Calculated properties

Formula & Symmetry & Functional & Formation energy [eV/atom] \\
\hline
LiHf$_{2}$N$_{3}$ & P$\bar{3}$m1, trigonal & vdW-DF-cx & -1.73 \\
In4Al2N5P & P3m1 & r2SCAN+SOC & -0.39 \\